HgSnBi2 [Fm-3m, #225] | PBEsol | average volume per atom 27.7 Å³/atom